Calculated properties

Formula	Symmetry	Theory	Depth of the opposite-spin valence-band top below the VBM [eV]
GdBr2F	P63/mmc	r²SCAN+rVV10	0.03
Na2(HF2)F2	P2/m	r2SCAN	0.26
Na6AlF12	R-3	r2SCAN	0.02
K3InF7	Cm	r2SCAN	0.01
NaCaF4	C2/m	r2SCAN	0.16
Fr3YF7	Cm	r2SCAN	0.02
Na2Be2F7	C2/m	r2SCAN	0.03
elpasolite Cs2NaEuF6	-	r2SCAN	1.89
Li2GdHoF8	I-4	r2SCAN	0.37
CsNaRuF6	P312	r2SCAN	0.76
KGeH2F8	P-1	r2SCAN	0.03
Rb3Ca(PO4)2	C2/m	r2SCAN	0.22